corundum (Al2O3), Mg dopant on an Al site next to a Zr dopant on an Al site, charge +1, spin 1/2, about C1 symmetry, nucleus: O with 3 Al at 1.84 to 2.02 Å and 1 Mg at 2.37 Å, with the most spin / DD-PBE0 on HSE06 geometries / ¹⁷O A_iso -57.2 MHz / A_dip(¹⁷O) (A∥ = A_iso + 2A_dip) -104 MHz / ¹⁷O quadrupole coupling constant -11.3 MHz / net unpaired spin inside the atomic Voronoi polyhedron 0.655 electrons
the reaction Rh(EtCp)(chd)* + H* → Rh(chd)* + EtCpH* on Rh(211), EtCpH: 1-ethylcyclopentadiene, chd: 1,3-cyclohexadiene / rev-vdW-DF2 (remark: this method puts whole depositions too far uphill; an adsorbate's ring lies on the surface, and has nearly left its metal) / reaction energy E_rxn, non-interacting separate adsorbates -1.31 eV
N adatom on Ru(0001) precovered with 2.9 PF3 per nm², cell cross-section 1.02 nm^2 / rev-vdW-DF2 (remark: this method missed its lab check on clean surfaces) / E_f (vs. NH3(g), H2(g)) -0.31 eV / coverage-induced change in adsorption energy from the clean surface (positive if weaker) 0.06 eV
Ni2Si (Pnma, no. 62), vacancy-assisted vanadium migration, at a Ni lattice site with a paired Ni vacancy, cell axes ordered b < a < c / optB86b-vdW on r2SCAN geometries (remark: the same calculation in r2SCAN missed its lab check) / Q at fixed vacancy concentration 1.46 eV
3C-SiC (F-43m), Au on Si's site, in its lowest form at each charge / r2SCAN (remark: the spin is unsure; not checked against measurements) / min eig(Pij), elastic dipole tensor, q = +1, EF − E_VBM = 0 (positive for expansion) 7.3 eV / second-largest principal value of the elastic dipole tensor Pij at q = +1 with the Fermi level at the valence band edge (positive sign for expansion) 13.6 eV / highest principal component of the elastic dipole tensor, P_max (charge state +1, Fermi level at the valence band maximum, positive for expansion of the host) 13.6 eV
Si0.5Ge0.5(100)-(2×1), with one Cl on each dimer atom, etch step Cl(g) → Cl (on its neighbour Si), with none of the surface's bonds parted (the first reaction of Cl• near the Ge-Si back bond of (*Si)2(*SiCl)GeCl), near the site: one Si atom starts bonded to Si at 2.35, Ge at 2.38, Ge at 2.40, Ge at 2.40 Å, 1.22 nm² cell / rev-vdW-DF2//r2SCAN+rVV10 (remark: not checked against measurements; one random arrangement of the alloy; without the halogen atom's spin-orbit coupling) / adsorption energy before reaction (negative if bound) -0.44 eV
Ti-alloyed polar Pca2₁ ZrO2 with Ti on 12.5% of cation sites, lattice-matched to the polar phase's (111) plane under -2% biaxial strain, own minimum-energy orientation, cation disorder from a single Zr28Ti4O64 SQS / HSE06 on r2SCAN+rVV10 geometries (remark: not checked against measurements) / calculated VBM–CBM gap (counting any defect levels) 4.68 eV
Zn2SiO4 with an amorphous structure, reaction Si-O + CH3OH → Si-OCH3 + H-O of one molecule with one Si-O bond, 1.58 Å Si–O bond, the one site taken for a low TS, attacked Si neighbours 4 O, leaving O neighbours 1 Si and 1 Zn, 136° to the bond, FS / r2SCAN+rVV10 (remark: a learned potential made the glass; other bonds change too; the attacked bond doesn't fully break) / internuclear distance r between the attacked silicon and the leaving oxygen 1.82 angstrom / separation between the Si under attack and the incoming molecule's O 1.82 angstrom / r(O_mol···H_transferred) 3.04 angstrom / distance d(O–H) between the leaving and transferred atoms 0.97 angstrom